TiPtCu2 [P4/mmm, #123] was studied in HSE06, where its density of states within about 0.2 eV of the Fermi level equals 0.857 states/eV per atom and its mean Fermi velocity equals 3.523 10⁵ m/s.
Within r2SCAN+SOC, SbGa3P3As [R3m, #160] is found to have a density of states within about 0.2 eV of the Fermi level of 0.320 states/eV per atom.
CrP [Cmcm, #63] was studied in PBEsol, where its density of states within about 0.2 eV of the Fermi level equals 0.952 states/eV per atom and its mean Fermi velocity equals 2.438 10⁵ m/s.
Within HSE06, TaPt5 [C2/m] (+3% biaxial strain in the (001) plane, other dimensions held) is found to have a density of states within about 0.2 eV of the Fermi level of 0.470 states/eV per atom, an energy relative to the unstrained cell of 47.86 meV/atom and a mean in-plane stress, positive in tension of 15.22 GPa.
YCoAl2 [Cmcm] (+1.5% uniaxial strain along [100], other dimensions held) was studied in HSE06, where its density of states within about 0.2 eV of the Fermi level equals 0.513 states/eV per atom, its energy relative to the unstrained cell equals 2.203 meV/atom and its uniaxial stress, positive in tension equals 2.590 GPa.
Within rev-vdW-DF2, HfZrCN [R3m] is found to have a density of states within about 0.2 eV of the Fermi level of 0.242 states/eV per atom and a mean Fermi velocity of 8.497 10⁵ m/s.
Within PBEsol, AlCu [P6/mmm, #191] (uniaxially strained by +2.4% along [1-100]) is found to have a density of states within about 0.2 eV of the Fermi level of 0.303 states/eV per atom and a uniaxial stress, positive in tension of 3.080 GPa.
Ti2HfGa5 [I4mm] (on the lattice of Sc2HfGa5) was studied in optB88-vdW, where its density of states within about 0.2 eV of the Fermi level equals 0.601 states/eV per atom.
ScZrN2 [P4/mmm, #123] (uniaxially strained by -0.5% along [110]) was studied in LAK, where its density of states within about 0.2 eV of the Fermi level equals 0.218 states/eV per atom, its mean Fermi velocity equals 8.812 10⁵ m/s, its energy relative to the unstrained cell equals 0.455 meV/atom and its uniaxial stress, positive in tension equals -2.303 GPa.
Within HSE06, HgSnSe [Cmme, #67] (under 4.5 GPa pressure) is found to have a density of states within about 0.2 eV of the Fermi level of 0.114 states/eV per atom.
hexagonal ZrO ([0001]–[1-100] shear strain: +3.6%) was studied in BEEF-vdW, where its density of states within about 0.2 eV of the Fermi level equals 0.043 states/eV per atom, its energy relative to the unstrained cell equals 6.577 meV/atom and its shear stress equals 4.431 GPa.
Hf2Al [I4/mmm, #139] was studied in PBEsol, where its density of states within about 0.2 eV of the Fermi level equals 0.458 states/eV per atom, its mean Fermi velocity equals 5.207 10⁵ m/s, its Drude plasma energy (mean over directions) equals 4.233 eV, its Drude plasma energy (in the basal plane) equals 4.802 eV, its Drude plasma energy (along c) equals 2.762 eV and its resistivity times mean free path, ρλ (mean over directions) equals 15.99 10⁻¹⁶ Ω m².